{"formula": "Sn3GeSi2N8", "sg": "Pm, No. 6", "case": "+1% biaxial strain in the (100) plane", "xc": "GGA-PBE", "strain energy [meV atom⁻¹]": 1.944, "half-trace of the in-plane stress tensor (compression negative) [GPa]": 2.380}
{"formula": "Cd2HgZnS4", "sg": "P3m1, No. 156", "case": "+0.8% biaxial strain in the (0001) plane", "xc": "PET-OMAD-S (machine-learned potential)", "strain energy [meV atom⁻¹]": 0.988, "half-trace of the in-plane stress tensor (compression negative) [GPa]": 0.800}
{"formula": "wurtzite AlN", "sg": "P63mc, No. 186", "case": "+1.5% biaxial strain in the (0001) plane", "xc": "GGA-PBE", "strain energy [meV atom⁻¹]": 6.177, "half-trace of the in-plane stress tensor (compression negative) [GPa]": 6.338}
{"formula": "monoclinic InGaO3", "case": "+3% biaxial strain in the (001) plane, other dimensions held", "xc": "PET-OMat-S+D3(BJ) (machine-learned potential)", "strain energy [meV atom⁻¹]": 21.64, "half-trace of the in-plane stress tensor (compression negative) [GPa]": 8.508}
{"formula": "hexagonal La2O2S", "sg": "P-3m1", "case": "+1.5% biaxial strain in the (0001) plane", "xc": "GGA-PBE", "strain energy [meV atom⁻¹]": 4.339, "half-trace of the in-plane stress tensor (compression negative) [GPa]": 2.385}
{"formula": "Bi3SbSe6", "case": "2D slab, +2% uniaxial strain in its plane, at right angles to a shortest lattice vector", "xc": "GGA-PBEsol", "strain energy [meV atom⁻¹]": 2.132, "uniaxial membrane stress (negative in compression) [N/m]": 1.214}
{"formula": "ZrSnS2Se2", "sg": "P3m1, No. 156", "case": "-1% uniaxial strain along [1-100]", "xc": "PET-MAD-S 1.6+D3(BJ) (machine-learned potential)", "strain energy [meV atom⁻¹]": 0.800, "uniaxial tensile stress (negative in compression) [GPa]": -1.096}
{"formula": "3R-WS2", "case": "+1.6% uniaxial strain along [11-20], other dimensions held", "xc": "optB88-vdW", "strain energy [meV atom⁻¹]": 3.371, "uniaxial tensile stress (negative in compression) [GPa]": 3.591}
{"formula": "In2AlN3", "sg": "P3m1, No. 156", "case": "+1% biaxial strain in the (0001) plane", "xc": "MACE-MPA-0+D3(BJ) (machine-learned potential)", "strain energy [meV atom⁻¹]": 2.053, "half-trace of the in-plane stress tensor (compression negative) [GPa]": 2.337}
{"formula": "HfNbN2", "sg": "Cm, No. 8", "case": "+1% biaxial strain in the (001) plane", "xc": "PET-MAD-S 1.6 (machine-learned potential)", "strain energy [meV atom⁻¹]": 3.508, "half-trace of the in-plane stress tensor (compression negative) [GPa]": 4.853}
{"formula": "Sn2GeSi", "sg": "Pmm2, No. 25", "case": "-1.5% uniaxial strain along [100]", "xc": "SevenNet-0 (machine-learned potential)", "remark": "doubtful: it relaxed to a cell whose proportions differ from the given one's by over 8%", "strain energy [meV atom⁻¹]": 0.426, "uniaxial tensile stress (negative in compression) [GPa]": -0.325}
{"formula": "Ga6AlSb7", "sg": "Imm2, No. 44", "case": "+1% biaxial strain in the (001) plane, other dimensions held", "xc": "GGA-PBEsol", "strain energy [meV atom⁻¹]": 1.868, "half-trace of the in-plane stress tensor (compression negative) [GPa]": 1.122}